Computed values

Task: estimate the MACE-MPA-0 (machine-learned potential) result for Sb4Si3O12 (space group I-43d).
Answer: Hill shear modulus 38.94 GPa, E_Hill 84.10 GPa, elastic stiffness c11 79.83 GPa, elastic stiffness c12 10.14 GPa, elastic stiffness c44 41.94 GPa and Poisson's ratio (Voigt–Reuss–Hill average) 0.080

Task: estimate the PBEsol result for Ti3C2Al (space group P63/mmc).
Answer: cell volume per atom 12.4 Å³/atom